According to mBEEF, Sc2SiSe (Cmcm) (remark: doubtful: it includes the strain energy of another functional's geometry) has a formation energy per atom of -1.26 eV atom⁻¹.

As measured, AgSbS2 (phase not stated) has a formation enthalpy of -103 kJ/mol, or -0.267 eV/atom (298 K, EMF). According to DFT-PBEsol, AgSbS2 (P2/c) has a formation energy per atom of -0.19 eV atom⁻¹.

At the DFT-HSE06 level, Ti3Ni3PtBi4 (Cm) shows a formation energy per atom of -0.44 eV atom⁻¹.

At the DFT-r2SCAN level, D019 GeMn3 shows a formation energy per atom of -0.07 eV atom⁻¹.